hybrid DFT (HSE06) gives Y on Hf's site next to interstitial H in HfO2 (space group Pca21) (charge +1, spin 1/2, about C1 symmetry, nucleus: Hf with 7 O at 2.03 to 2.31 Å, 4.53 Å from the atom with the most spin) (remark: the electron may be partly the host's own) a net spin on the atom (in its Voronoi cell) of 0.002 electrons, a net p spin on the atom (in its PAW sphere) of 0.001 electrons and a net d spin on the atom (in its PAW sphere) of -0.001 electrons.

r2SCAN on HSE06 geometries gives vanadium replacing Si complexed with Be replacing Si in 4H-carborundum (4H polytype, charge 0, spin 1/2, on the hexagonal site of Si and the quasi-cubic site of Si, about C1 symmetry, nucleus: Si with 4 C at 1.86 to 1.90 Å, 1.86 Å from the atom with the most spin, the 2nd highest in isotropic coupling's size of 3 such) a net spin on the atom (in its Voronoi cell) of 0.003 electrons.

PBEsol on HSE06 geometries gives Si on C's site next to a vacancy of C in C (space group Fd-3m) (charge 0, spin 1, about D3d symmetry, nucleus: Si with 6 C at 1.98 to 1.99 Å, part of the defect, 1.98 Å from the atom with the most spin) a net spin on the atom (in its Voronoi cell) of 0.065 electrons.

PBEsol on HSE06 geometries gives the Cl-Se pair (Cl_i–Se_Si) in Si (elemental silicon) (charge 0, spin 1/2, about Cs symmetry, nucleus: Si with 4 Si at 2.35 to 2.37 Å, 5.82 Å from the atom with the most spin, mean of 2 alike) (remark: probably depends on the cell's size; sensitive to the k-mesh) a net spin on the atom (in its Voronoi cell) of 0.006 electrons.

PBEsol on HSE06 geometries predicts that Ir on Al's site in α-Al2O3 (space group R-3c) (charge +3, spin 3/2, about C3 symmetry, nucleus: Ir with 6 O at 1.87 to 1.94 Å, part of the defect and with the most spin) has a net spin on the atom (in its Voronoi cell) of 1.341 electrons.

DD-PBE0 on HSE06 geometries gives Fe replacing La in hexagonal lanthanum sesquioxide (space group #164) (charge 0, spin 5/2, about C3v symmetry, nucleus: La with 7 O at 2.33 to 2.74 Å, 3.36 Å from the atom with the most spin, mean of 3 alike) a net spin on the atom (in its Voronoi cell) of 0.000 electrons.